Calculated properties

Crystal	System	Method	Remark	Maximum Gibbs energy rise from the reactants or any minimum to a later transition state at 25 °C [kJ/mol]	log10(k_Eyring/s⁻¹) per bond at 25 °C with 1 mol/L etchant
the aqueous cleavage of the Nb-N bond of NbO(OH)2-NHNbO(OH)2 (a cluster model of the oxidised surface of a nitride of Nb) by H3PO4	3 further explicit waters, etchant at 1 mol/L, a path on which the metal first binds the new group	ωB97M-V/SMD//B3LYP-D4	this method missed its lab check; the metal has fewer neighbors than in many solids, so may react far more easily than its film; the metal may hold too few waters; ωB97M-V's barriers on metals are below measured ones; forms with a further bridge, which can be much lower, were left out	28.9	7.7
reaction of the OH⁻ anion with Hf(OH)F2–OHf(OH)3 (model compound for HfO2) that cleaves the Hf–O linkage in water	microsolvated by 3 additional H2O, c(etchant) = 1 mol/L, bond hydrolysis	r²SCAN-D4/SMD//B3LYP-D4	this method missed its lab check; the metal has fewer neighbors than in many solids, so may react far more easily than its film; the metal may hold too few waters; ωB97M-V's barriers on metals are below measured ones; forms with a further bridge, which can be much lower, were left out	59.9	2.3